crystal & system & theory & remark & result \\
\hline
H abstraction from (CH3)2NNH2* forming CH3N(CH2)NH2* and H* on Ru(0001) functionalized with 2.5 acac per nm² & 1.59 nm² cell, acac: acetylacetonate & RPBE//rev-vdW-DF2 & any barrier to entering the layer is left out & apparent activation energy relative to the gas-phase reactant 0.80 eV \\
decomposition of surface-bound CH3CH2I to surface-bound CH2CH2I and H on Rh(111) with 5.0 coadsorbed I atoms per nm² & 1.01 nm² cell & RPBE//rev-vdW-DF2 & - & apparent activation energy relative to the gas-phase reactant 2.24 eV; change in apparent activation energy relative to the clean surface, both measured from the gas phase 2.30 eV \\